{"compound": "ZnCa2N2", "space_group": "No. 139", "method": "r2SCAN meta-GGA", "remark": "without LO-TO splitting", "highest zone-center phonon frequency [cm⁻¹]": 690}
{"compound": "SnTi3O8", "space_group": "No. 3", "method": "r2SCANh", "remark": "without LO-TO splitting", "highest zone-center phonon frequency [cm⁻¹]": 822}